Simulation summary

DFT (PBE) run on Ba₂ZrFeO₆ (#225) (remark: doubtful) finished: lattice constant a = 8.194 Å, mean distance to the nearest neighbour = 2.182 Å
DFT (r2SCAN) run on Mg₃Zn₅S₈ (#6), -1% (100) biaxial strain finished: lattice constant a = 6.789 Å, lattice constant b = 3.838 Å, lattice constant c = 12.55 Å, density = 3.333 g/cm³, mean distance to the nearest neighbour = 2.343 Å, shortest distance from Zn to its first shell of neighbours = 2.319 Å
DFT (PBEsol) run on vacancy-ordered double perovskite Rb2SnBr6 (Fm-3m), at 2 GPa finished: lattice constant a = 10.26 Å, density = 4.732 g/cm³, mean distance to the nearest neighbour = 2.824 Å, shortest distance from Sn to its first shell of neighbours = 2.594 Å, longest distance from Sn to its first shell of neighbours = 2.594 Å, change in volume = -9.958 % [experiment: Rb2SnBr6 (J1_1 (K2PtCl6 type), Fm-3m) at ambient pressure: a = 10.6 Å (diffraction)]
DFT (PBE) run on Pt₆ZnSn (#123), +1.2% uniaxial strain parallel to [001] finished: lattice constant a = 5.623 Å, lattice constant c = 4.045 Å, density = 17.59 g/cm³, mean distance to the nearest neighbour = 2.785 Å, shortest distance from Sn to its first shell of neighbours = 2.812 Å, longest distance from Sn to its first shell of neighbours = 2.862 Å
DFT-LDA run on RuPtNi₂Ge₄ (#6), +1.5% (010) biaxial strain finished: lattice constant a = 5.676 Å, lattice constant b = 3.183 Å, lattice constant c = 6.210 Å, density = 10.42 g/cm³, mean distance to the nearest neighbour = 2.379 Å, shortest distance from Pt to its first shell of neighbours = 2.441 Å
DFT (PBE) run on KSn₄P₃O₁₂ (#161) finished: lattice constant a = 10.10 Å, lattice constant c = 25.21 Å, density = 3.578 g/cm³, mean distance to the nearest neighbour = 1.737 Å, shortest distance from O to its first shell of neighbours = 1.551 Å, longest distance from O to its first shell of neighbours = 1.560 Å [experiment: a = 9.712, c = 24.363 Å (X-ray diffraction), density = 3.999 g/cm³ (X-ray density, X-ray diffraction)]
DFT (PBEsol) run on K₂Mg₃Ga₃ (#160) finished: lattice constant a = 5.063 Å, lattice constant c = 24.80 Å, density = 3.260 g/cm³, mean distance to the nearest neighbour = 3.065 Å, shortest distance from Mg to its first shell of neighbours = 3.058 Å, longest distance from Mg to its first shell of neighbours = 3.583 Å
PBE+U run on Cu₂NiF₄ (#74) finished: lattice constant a = 5.670 Å, lattice constant b = 6.211 Å, lattice constant c = 10.14 Å